At the HSE06 on r2SCAN geometries level, SiGe (F-43m) with Bi on 3.7% of the Ge sites (8.7×10²⁰ cm⁻³) (ordered alloy, periodic array of neutral dopants, at the undoped r2SCAN lattice, no spin-orbit coupling) (remark: not checked against measurements) shows an impurity scattering potential for electrons (rms matrix element times cell volume) at q = 1.07 Å⁻¹ and 0.12 eV from the conduction band edge of 53 eV Å³.
At the r2SCAN level, bulk SiGe (F-43m) in which 3.12% of the germanium sites are occupied by carbon (impurity density 7.3×10²⁰ cm⁻³) (long-range-ordered alloy, regularly spaced neutral dopants, constrained to the pristine r2SCAN cell, no SO coupling) (remark: not checked against measurements) shows an impurity scattering potential for electrons (rms matrix element times cell volume) at q = 0.57 Å⁻¹ and 0.04 eV from the conduction band edge of 43 eV Å³.
According to LAK on r2SCAN geometries, Se-doped InGaZnO4 (R3m, 2.78% of O sites substituted, 1.4×10²¹ cm⁻³) (crystal with Ga and Zn in separate layers, periodic array of neutral dopants, site beside 1 Ga and 3 Zn, at the undoped r2SCAN lattice, site symmetry m, no spin-orbit coupling) (remark: not checked against measurements; another form is close in energy, and other methods may prefer it) has an impurity scattering potential for electrons (rms matrix element times cell volume) at q = 0.73 Å⁻¹ and 1.51 eV from the conduction band edge of 19 eV Å³.
At the TASK on r2SCAN geometries level, ZnO (P63mc) with Se on 2.78% of the O sites (1.2×10²¹ cm⁻³) (periodic array of neutral dopants, at the undoped r2SCAN lattice, no spin-orbit coupling) (remark: not checked against measurements) shows an impurity scattering potential for electrons (rms matrix element times cell volume) at q = 0.60 Å⁻¹ and 1.05 eV from the conduction band edge of 51 eV Å³.
At the LAK on r2SCAN geometries level, InGaZnO4 (R3m) with Sc on 6.25% of the In sites (7.7×10²⁰ cm⁻³) (crystal with Ga and Zn in separate layers, periodic array of neutral dopants, at the undoped r2SCAN lattice, no spin-orbit coupling) (remark: not checked against measurements) shows an impurity scattering potential for electrons (rms matrix element times cell volume) at q = 0.60 Å⁻¹ and 1.09 eV from the conduction band edge of 54 eV Å³.
According to HSE06 on r2SCAN geometries, La-doped InGaZnO4 (R3m, 25% of Zn sites substituted, 3.1×10²¹ cm⁻³) (host crystal with unmixed Ga and Zn layers at its undoped r2SCAN lattice constants, regularly spaced neutral dopants, without spin-orbit effects) (remark: not checked against measurements) has an impurity scattering potential for electrons (rms matrix element times cell volume) at q = 1.12 Å⁻¹ and 2.69 eV from the conduction band edge of 52 eV Å³.
According to LAK on r2SCAN geometries, SiGe (F-43m) with P on 3.12% of the Ge sites (7.3×10²⁰ cm⁻³) (ordered alloy, periodic array of neutral dopants, at the undoped r2SCAN lattice, no spin-orbit coupling) (remark: not checked against measurements) has an impurity scattering potential for electrons (rms matrix element times cell volume) at q = 0.57 Å⁻¹ and 0.04 eV from the conduction band edge of 4 eV Å³.
At the LAK on r2SCAN geometries level, 4H-SiC (P63mc) with Sn on 2.08% of the Si sites (1.0×10²¹ cm⁻³) (periodic array of neutral dopants, site beside 4 C (hexagonal), at the undoped r2SCAN lattice, site symmetry 3m, no spin-orbit coupling) (remark: not checked against measurements; another form is close in energy, and other methods may prefer it) shows an impurity scattering potential for electrons (rms matrix element times cell volume) at q = 1.18 Å⁻¹ and 0.00 eV from the conduction band edge of 16 eV Å³.
At the LAK on r2SCAN geometries level, 3C-SiC (F-43m) with Ge on 1.56% of the C sites (7.6×10²⁰ cm⁻³) (periodic array of neutral dopants, at the undoped r2SCAN lattice, no spin-orbit coupling) (remark: not checked against measurements) shows an impurity scattering potential for electrons (rms matrix element times cell volume) at q = 1.44 Å⁻¹ and 0.00 eV from the conduction band edge of 71 eV Å³.
According to r2SCAN, InGaZnO4 (R3m) with Al on 4% of the Zn sites (4.9×10²⁰ cm⁻³) (crystal with Ga and Zn in separate layers, periodic array of neutral dopants, at the undoped r2SCAN lattice, no spin-orbit coupling) (remark: not checked against measurements) has an impurity scattering potential for electrons (rms matrix element times cell volume) at q = 0.50 Å⁻¹ and 0.80 eV from the conduction band edge of 22 eV Å³.
According to HSE06 on r2SCAN geometries, 3C-SiC (space group F-43m) doped with 1.5×10²¹ cm⁻³ Sb occupying 3.12% of the C sites (periodic dopants in charge state q = 0, undoped lattice parameters from r2SCAN, w/o SOC) (remark: not checked against measurements) has an impurity scattering potential for electrons (rms matrix element times cell volume) at q = 1.44 Å⁻¹ and 0.00 eV from the conduction band edge of 140 eV Å³.
According to TASK on r2SCAN geometries, InGaZnO4 (R3m) with Si on 4% of the In sites (4.9×10²⁰ cm⁻³) (crystal with Ga and Zn in separate layers, periodic array of neutral dopants, at the undoped r2SCAN lattice, no spin-orbit coupling) (remark: not checked against measurements) has an impurity scattering potential for electrons (rms matrix element times cell volume) at q = 0.50 Å⁻¹ and 0.80 eV from the conduction band edge of 30 eV Å³.